beta-Ga2O3, Ir(Ga) center, ground-state structure at each charge state q; r2SCAN (remark: the supercell may bias an open shell's anisotropy; not checked against measurements); lowest principal elastic dipole moment at charge +2 and E_F = E_v (positive sign: defect expands the lattice) 1.3 eV; intermediate principal value of the elastic dipole tensor (positive = expansive) for charge state +2, Fermi level at the VBM 4.7 eV; largest eigenvalue of the defect force-dipole tensor at charge +2, with the Fermi level at the valence band edge (positive when the defect expands the lattice) 6.1 eV